## Ga₄V₂Ca in I4/mmm
PET-OMAD-S (machine-learned potential) results
V/N: 15.9 Å3/atom

## ScYSe₂O₆F₂ in Pm
OFR2 results
remark: doubtful
effective mass of electrons: 2.38 m₀